Relaxed structures from a DFT study of SiMe3(NMe2) adsorbed on GaN(0001), with three Cl for every four top Ga atoms

They can include metastable forms and reference structures, such as a clean host or a free molecule. Learned potentials proposed many of the starting structures, and made any amorphous part.

A slab (C5Cl9Ga48H24N49Si), relaxed in r2SCAN+rVV10 with the first 57 atoms held:
136
Lattice="11.0056 0 0 -5.5028 9.5311 0 0 0 33" pbc="T T F"
H 1.829 0.009 5
H -0.906 1.589 5
H 1.829 3.167 5
H 7.332 3.187 5
H 4.597 4.766 5
H 7.332 6.345 5
H 1.829 6.364 5
H -0.906 7.943 5
H 1.829 9.522 5
N 7.339 0.003 6.02
N 4.586 1.589 5.954
N 10.085 1.589 6.02
N 1.836 3.18 6.02
N 7.339 3.174 6.02
N -0.917 4.766 5.954
N 4.582 4.766 6.02
N -3.667 6.357 6.02
N 1.836 6.351 6.02
N -0.921 7.943 6.02
N 4.586 7.943 5.954
N -3.667 9.528 6.02
Ga 3.708 0.068 6.603
Ga 0.917 1.589 6.639
Ga 6.341 1.589 6.603
Ga 3.708 3.109 6.603
Ga -1.795 3.245 6.603
Ga 0.838 4.766 6.603
Ga 6.42 4.766 6.639
Ga -1.795 6.286 6.603
Ga 3.708 6.422 6.603
Ga 0.917 7.943 6.639
Ga 6.341 7.943 6.603
Ga 3.708 9.463 6.603
N 3.668 0 8.56
N 9.171 0 8.56
N 0.917 1.589 8.56
N 6.42 1.589 8.56
N -1.834 3.177 8.56
N 3.668 3.177 8.56
N 0.917 4.766 8.56
N 6.42 4.766 8.56
N -1.834 6.354 8.56
N 3.668 6.354 8.56
N -4.586 7.943 8.56
N 0.917 7.943 8.56
Ga 1.834 0 9.198
Ga 7.337 0 9.198
Ga -0.917 1.589 9.198
Ga 4.586 1.589 9.198
Ga 1.834 3.177 9.198
Ga 7.337 3.177 9.198
Ga -0.917 4.766 9.198
Ga 4.586 4.766 9.198
Ga -3.668 6.354 9.198
Ga 1.834 6.354 9.198
Ga -0.917 7.943 9.198
Ga 4.586 7.943 9.198
N 1.844 0.001 11.144
N 7.311 0.018 11.13
N 4.576 1.579 11.144
N 10.085 1.58 11.145
N 1.828 3.185 11.144
N 7.363 3.197 11.149
N 4.593 4.732 11.147
N -0.904 4.762 11.144
N 1.862 6.368 11.128
N 7.305 6.367 11.147
N -0.918 7.911 11.128
N 4.582 7.957 11.144
Ga 9.136 0.001 11.782
Ga 0.917 1.589 11.777
Ga 6.409 1.626 11.78
Ga -1.804 3.178 11.819
Ga 3.654 3.151 11.816
Ga 0.934 4.795 11.78
Ga 6.422 4.766 11.818
Ga -1.862 6.328 11.773
Ga 3.706 6.343 11.771
Ga 0.918 7.943 11.754
Ga 6.404 7.969 11.819
Ga -1.816 9.501 11.778
N 9.063 0.014 13.729
N 0.917 1.589 13.703
N 6.388 1.676 13.712
N 0.981 4.852 13.726
N -1.896 6.29 13.702
N 3.757 6.333 13.7
N 0.92 7.941 13.682
N -1.789 9.428 13.721
N 3.628 3.108 13.785
N -1.752 3.18 13.79
N 6.423 4.768 13.768
N 6.377 8.014 13.79
Ga 7.223 0.041 14.341
Ga 1.928 6.43 14.336
Ga -0.893 7.824 14.333
Ga 1.872 0.046 14.392
Ga 4.558 1.501 14.447
Ga 10.11 1.537 14.392
Ga 1.78 3.185 14.39
Ga 7.383 3.206 14.411
Ga 4.589 4.711 14.401
Ga -0.834 4.798 14.44
Ga 7.291 6.383 14.407
Ga 4.517 7.999 14.44
Cl 6.024 0.323 16.271
Cl 10.472 0.315 16.296
Cl 2.79 0.974 16.278
Cl 0.56 3.491 16.3
Cl -0.534 6.588 16.251
Cl 2.826 7.333 16.259
Cl 7.839 3.243 16.535
Cl 4.416 4.312 16.529
Cl 7.064 6.766 16.537
H 5.585 2.343 18.446
H -1.728 8.327 18.456
H 2.485 3.431 18.625
H -3.966 9.166 18.604
H -0.407 9.163 19.282
N 3.222 0.568 19.431
H 1.205 1.155 19.438
C -1.465 8.906 19.351
C 1.81 0.248 19.472
C 5.549 2.338 19.537
C 2.68 3.422 19.699
H 6.272 1.6 19.894
H 5.895 3.318 19.878
H 3.139 4.379 19.96
Si 3.822 2.019 20.172
H 1.72 3.372 20.217
H -1.599 8.238 20.218
H -3.976 9.209 20.372
C 3.882 1.896 22.043
H 4.542 1.086 22.367
H 2.891 1.701 22.46
H 4.252 2.821 22.494

A slab (C5Cl9Ga48H24N49Si), relaxed in r2SCAN+rVV10 with the first 57 atoms held:
136
Lattice="11.0056 0 0 -5.5028 9.5311 0 0 0 33" pbc="T T F"
H 1.829 0.009 5
H -0.906 1.589 5
H 1.829 3.167 5
H 7.332 3.187 5
H 4.597 4.766 5
H 7.332 6.345 5
H 1.829 6.364 5
H -0.906 7.943 5
H 1.829 9.522 5
N 7.339 0.003 6.02
N 4.586 1.589 5.954
N 10.085 1.589 6.02
N 1.836 3.18 6.02
N 7.339 3.174 6.02
N -0.917 4.766 5.954
N 4.582 4.766 6.02
N -3.667 6.357 6.02
N 1.836 6.351 6.02
N -0.921 7.943 6.02
N 4.586 7.943 5.954
N -3.667 9.528 6.02
Ga 3.708 0.068 6.603
Ga 0.917 1.589 6.639
Ga 6.341 1.589 6.603
Ga 3.708 3.109 6.603
Ga -1.795 3.245 6.603
Ga 0.838 4.766 6.603
Ga 6.42 4.766 6.639
Ga -1.795 6.286 6.603
Ga 3.708 6.422 6.603
Ga 0.917 7.943 6.639
Ga 6.341 7.943 6.603
Ga 3.708 9.463 6.603
N 3.668 0 8.56
N 9.171 0 8.56
N 0.917 1.589 8.56
N 6.42 1.589 8.56
N -1.834 3.177 8.56
N 3.668 3.177 8.56
N 0.917 4.766 8.56
N 6.42 4.766 8.56
N -1.834 6.354 8.56
N 3.668 6.354 8.56
N -4.586 7.943 8.56
N 0.917 7.943 8.56
Ga 1.834 0 9.198
Ga 7.337 0 9.198
Ga -0.917 1.589 9.198
Ga 4.586 1.589 9.198
Ga 1.834 3.177 9.198
Ga 7.337 3.177 9.198
Ga -0.917 4.766 9.198
Ga 4.586 4.766 9.198
Ga -3.668 6.354 9.198
Ga 1.834 6.354 9.198
Ga -0.917 7.943 9.198
Ga 4.586 7.943 9.198
N 1.842 0.002 11.145
N 7.312 0.016 11.128
N 4.576 1.578 11.143
N 10.084 1.581 11.145
N 1.829 3.183 11.145
N 7.364 3.201 11.146
N 4.591 4.731 11.148
N -0.904 4.763 11.145
N 1.861 6.367 11.128
N 7.305 6.366 11.149
N -0.92 7.912 11.128
N 4.582 7.955 11.144
Ga 9.137 0.001 11.779
Ga 0.916 1.589 11.781
Ga 6.413 1.627 11.768
Ga 3.655 3.149 11.82
Ga -1.804 3.18 11.821
Ga 0.935 4.794 11.781
Ga 6.419 4.765 11.818
Ga -1.863 6.328 11.775
Ga 3.705 6.342 11.772
Ga 0.916 7.942 11.752
Ga 6.403 7.968 11.819
Ga -1.819 9.502 11.78
N 9.064 0.012 13.724
N 0.913 1.589 13.708
N 6.4 1.676 13.693
N 0.983 4.849 13.727
N -1.897 6.291 13.705
N 3.756 6.33 13.701
N 0.915 7.94 13.678
N -1.794 9.432 13.725
N 3.631 3.1 13.792
N -1.752 3.183 13.795
N 6.418 4.764 13.77
N 6.375 8.013 13.791
Ga 7.222 0.04 14.328
Ga 1.925 6.43 14.33
Ga -0.896 7.827 14.339
Ga 1.868 0.044 14.393
Ga 4.579 1.495 14.439
Ga 10.105 1.537 14.397
Ga 1.781 3.182 14.398
Ga 7.383 3.204 14.407
Ga 4.586 4.709 14.41
Ga -0.831 4.8 14.445
Ga 7.287 6.38 14.408
Ga 4.515 7.998 14.437
Cl 5.95 0.335 16.23
Cl 2.806 7.357 16.248
Cl 10.429 0.331 16.307
Cl 2.722 0.941 16.303
Cl 0.55 3.503 16.302
Cl -0.546 6.598 16.26
Cl 7.801 3.205 16.541
Cl 4.371 4.316 16.536
Cl 7.027 6.735 16.534
H -2.098 8.333 18.284
H 4.834 1.853 18.366
H 2.619 9.212 18.636
H 1.648 7.008 18.925
H 7.222 1.114 19.135
C 7.437 0.077 19.396
C 4.62 1.75 19.431
C -2.186 8.488 19.36
N 0.715 8.824 19.429
H -3.138 8.994 19.544
H 3.608 2.129 19.601
H 0.057 6.844 19.67
C 0.982 7.422 19.691
H -2.248 7.505 19.834
H 5.306 2.407 19.97
Si -0.768 9.51 20.022
H 7.979 0.068 20.356
H 1.465 7.256 20.668
C -0.855 9.502 21.896
H 3.704 0.392 22.252
H 5.457 0.558 22.335
H -0.78 8.486 22.293

A slab (C5Cl9Ga48H24N49Si), relaxed in r2SCAN+rVV10 with the first 57 atoms held:
136
Lattice="11.0056 0 0 -5.5028 9.5311 0 0 0 33" pbc="T T F"
H 1.829 0.009 5
H -0.906 1.589 5
H 1.829 3.167 5
H 7.332 3.187 5
H 4.597 4.766 5
H 7.332 6.345 5
H 1.829 6.364 5
H -0.906 7.943 5
H 1.829 9.522 5
N 7.339 0.003 6.02
N 4.586 1.589 5.954
N 10.085 1.589 6.02
N 1.836 3.18 6.02
N 7.339 3.174 6.02
N -0.917 4.766 5.954
N 4.582 4.766 6.02
N -3.667 6.357 6.02
N 1.836 6.351 6.02
N -0.921 7.943 6.02
N 4.586 7.943 5.954
N -3.667 9.528 6.02
Ga 3.708 0.068 6.603
Ga 0.917 1.589 6.639
Ga 6.341 1.589 6.603
Ga 3.708 3.109 6.603
Ga -1.795 3.245 6.603
Ga 0.838 4.766 6.603
Ga 6.42 4.766 6.639
Ga -1.795 6.286 6.603
Ga 3.708 6.422 6.603
Ga 0.917 7.943 6.639
Ga 6.341 7.943 6.603
Ga 3.708 9.463 6.603
N 3.668 0 8.56
N 9.171 0 8.56
N 0.917 1.589 8.56
N 6.42 1.589 8.56
N -1.834 3.177 8.56
N 3.668 3.177 8.56
N 0.917 4.766 8.56
N 6.42 4.766 8.56
N -1.834 6.354 8.56
N 3.668 6.354 8.56
N -4.586 7.943 8.56
N 0.917 7.943 8.56
Ga 1.834 0 9.198
Ga 7.337 0 9.198
Ga -0.917 1.589 9.198
Ga 4.586 1.589 9.198
Ga 1.834 3.177 9.198
Ga 7.337 3.177 9.198
Ga -0.917 4.766 9.198
Ga 4.586 4.766 9.198
Ga -3.668 6.354 9.198
Ga 1.834 6.354 9.198
Ga -0.917 7.943 9.198
Ga 4.586 7.943 9.198
N 1.842 0.001 11.146
N 7.313 0.02 11.129
N 4.577 1.579 11.145
N 10.086 1.582 11.146
N 1.83 3.184 11.144
N 4.594 4.731 11.146
N -0.905 4.763 11.143
N 1.861 6.367 11.126
N 7.303 6.367 11.147
N -0.917 7.914 11.127
N 4.581 7.957 11.145
N 7.364 3.199 11.151
Ga 9.138 0.003 11.782
Ga 0.918 1.589 11.781
Ga 6.411 1.627 11.78
Ga -1.803 3.18 11.822
Ga 3.655 3.151 11.819
Ga 0.934 4.794 11.778
Ga 6.422 4.766 11.82
Ga -1.863 6.33 11.767
Ga 3.704 6.341 11.768
Ga 0.92 7.944 11.75
Ga 6.402 7.968 11.821
Ga -1.818 9.502 11.778
N 9.067 0.018 13.729
N 0.92 1.59 13.708
N 6.393 1.676 13.713
N 0.981 4.848 13.721
N -1.899 6.296 13.692
N 3.753 6.327 13.693
N 0.923 7.945 13.676
N -1.792 9.431 13.724
N 3.632 3.106 13.789
N -1.749 3.184 13.797
N 6.423 4.768 13.772
N 6.371 8.012 13.797
Ga 7.227 0.042 14.343
Ga 1.923 6.429 14.33
Ga -0.891 7.824 14.322
Ga 1.868 0.044 14.395
Ga 4.565 1.5 14.446
Ga 10.112 1.54 14.4
Ga 1.783 3.187 14.397
Ga 7.385 3.207 14.416
Ga 4.588 4.711 14.403
Ga -0.833 4.809 14.434
Ga 7.292 6.383 14.408
Ga 4.507 7.994 14.434
Cl -0.481 6.561 16.217
Cl 2.857 7.37 16.235
Cl 6.014 0.318 16.269
Cl 10.465 0.355 16.312
Cl 2.789 0.966 16.287
Cl 0.615 3.498 16.32
Cl 7.834 3.239 16.543
Cl 4.413 4.334 16.537
Cl -3.891 6.767 16.541
H -1.727 8.359 18.162
H -1.421 5.161 18.511
H 2.557 5.953 18.744
H 2.501 8.364 18.912
H 1.14 5.001 19.187
C -1.695 8.443 19.249
N 0.901 7.079 19.381
C 1.723 5.884 19.451
H 1.065 9.17 19.545
H -1.283 9.424 19.498
C -1.503 5.397 19.573
C 1.684 8.276 19.638
H -2.728 8.426 19.61
H -2.569 5.425 19.814
Si -0.724 7.039 20.009
H -1.065 4.571 20.139
H 2.16 5.721 20.451
H 2.14 8.279 20.642
C -0.747 7.243 21.874
H -0.315 8.201 22.175
H -1.767 7.209 22.265
H -0.178 6.453 22.37

A slab (C5Cl9Ga48H24N49Si), relaxed in r2SCAN+rVV10 with the first 57 atoms held:
136
Lattice="11.0056 0 0 -5.5028 9.5311 0 0 0 33" pbc="T T F"
H 1.829 0.009 5
H -0.906 1.589 5
H 1.829 3.167 5
H 7.332 3.187 5
H 4.597 4.766 5
H 7.332 6.345 5
H 1.829 6.364 5
H -0.906 7.943 5
H 1.829 9.522 5
N 7.339 0.003 6.02
N 4.586 1.589 5.954
N 10.085 1.589 6.02
N 1.836 3.18 6.02
N 7.339 3.174 6.02
N -0.917 4.766 5.954
N 4.582 4.766 6.02
N -3.667 6.357 6.02
N 1.836 6.351 6.02
N -0.921 7.943 6.02
N 4.586 7.943 5.954
N -3.667 9.528 6.02
Ga 3.708 0.068 6.603
Ga 0.917 1.589 6.639
Ga 6.341 1.589 6.603
Ga 3.708 3.109 6.603
Ga -1.795 3.245 6.603
Ga 0.838 4.766 6.603
Ga 6.42 4.766 6.639
Ga -1.795 6.286 6.603
Ga 3.708 6.422 6.603
Ga 0.917 7.943 6.639
Ga 6.341 7.943 6.603
Ga 3.708 9.463 6.603
N 3.668 0 8.56
N 9.171 0 8.56
N 0.917 1.589 8.56
N 6.42 1.589 8.56
N -1.834 3.177 8.56
N 3.668 3.177 8.56
N 0.917 4.766 8.56
N 6.42 4.766 8.56
N -1.834 6.354 8.56
N 3.668 6.354 8.56
N -4.586 7.943 8.56
N 0.917 7.943 8.56
Ga 1.834 0 9.198
Ga 7.337 0 9.198
Ga -0.917 1.589 9.198
Ga 4.586 1.589 9.198
Ga 1.834 3.177 9.198
Ga 7.337 3.177 9.198
Ga -0.917 4.766 9.198
Ga 4.586 4.766 9.198
Ga -3.668 6.354 9.198
Ga 1.834 6.354 9.198
Ga -0.917 7.943 9.198
Ga 4.586 7.943 9.198
N 1.843 0.001 11.145
N 7.311 0.018 11.13
N 4.577 1.579 11.144
N 10.085 1.581 11.146
N 1.829 3.183 11.144
N 4.593 4.731 11.148
N -0.905 4.763 11.144
N 1.861 6.367 11.128
N 7.303 6.367 11.146
N -0.917 7.913 11.127
N 4.581 7.957 11.144
N 7.364 3.198 11.15
Ga 9.137 0.002 11.781
Ga 0.918 1.588 11.781
Ga 6.41 1.627 11.78
Ga 3.655 3.15 11.819
Ga -1.804 3.18 11.822
Ga 0.935 4.793 11.779
Ga 6.422 4.766 11.819
Ga -1.864 6.331 11.767
Ga 3.705 6.342 11.77
Ga 0.919 7.943 11.753
Ga 6.402 7.969 11.821
Ga -1.817 9.502 11.778
N 9.064 0.016 13.728
N 0.918 1.588 13.707
N 6.393 1.676 13.712
N 0.981 4.848 13.723
N -1.901 6.297 13.693
N 3.754 6.33 13.697
N 0.921 7.941 13.682
N -1.79 9.43 13.721
N 3.631 3.104 13.79
N -1.75 3.184 13.798
N 6.425 4.768 13.77
N 6.372 8.014 13.795
Ga 7.225 0.041 14.342
Ga 1.925 6.427 14.335
Ga -0.893 7.824 14.325
Ga 1.871 0.044 14.401
Ga 4.565 1.498 14.447
Ga 10.111 1.54 14.397
Ga 1.782 3.184 14.397
Ga 7.384 3.207 14.417
Ga 4.59 4.711 14.399
Ga -0.834 4.809 14.431
Ga 7.29 6.385 14.41
Ga 4.51 7.997 14.436
Cl -0.511 6.532 16.224
Cl 5.997 0.321 16.264
Cl 10.443 0.348 16.309
Cl 2.774 0.925 16.299
Cl 0.633 3.483 16.324
Cl 2.834 7.351 16.251
Cl 7.827 3.23 16.544
Cl 4.422 4.329 16.529
Cl 7.092 6.77 16.541
H -1.451 8.283 18.194
H -4.338 9.362 18.635
H 5.245 2.709 18.781
H 2.923 3.433 18.758
H 1.657 2.352 19.337
C -1.291 8.252 19.273
H 5.665 1.161 19.514
N 3.605 1.574 19.451
C 2.678 2.688 19.523
H -0.221 8.373 19.458
C 4.983 2.011 19.584
H -1.573 7.254 19.62
C -4.138 9.229 19.701
H -4.388 8.196 19.955
Si 3.16 0.023 20.1
H 0.683 0.344 20.258
H 5.176 2.522 20.541
H 2.7 3.203 20.498
C -2.091 9.47 21.956
H 4.458 0.113 22.223
H -2.372 8.492 22.354
H 2.81 0.691 22.473
